* BaCaAg2As2 (P-3m1), (0001) surface, ending in half a plane of Ba over As, from the bulk band edges: HSE06 (remark: The ionisation energy lies outside the usual range, so it may be wrong) electron affinity 0.6 eV
* CuZn₂AlS₄ (I4̄2m, #121), (110) facet, top layer Zn₂S₂, then CuAlS₂, from the bulk band edges: HSE06 electron affinity 3.3 eV
* MnNbF6 (Fm-3m), (100) surface, ending in F over MnNbF4, from the bulk band edges: r²SCAN+U electron affinity 4.0 eV
* Tl₂Te₃ (C2/c, #15), (101̄) facet, top layer Te, then Tl, from the bulk band edges: HSE06 electron affinity 3.9 eV
* Ag₃(NO₃)₂(N₃) (Cmc2₁, #36), (110) facet, top layer Ag, then O, from the bulk band edges: HSE06 electron affinity 2.9 eV
* Ba₂HgS₃ (Pnma, #62), (100) facet, top layer Ba, then S, from the bulk band edges: r²SCAN+rVV10 electron affinity 3.0 eV
* Al₂(SeO₄)₃ (R3̄, #148), (0001) facet, top layer Al, then 3 O and 3 O, from the bulk band edges: HSE06 electron affinity 4.7 eV
* InGaO3 (R-3), (01-12) surface, ending in O over O and In, from the bulk band edges: r²SCAN electron affinity 4.3 eV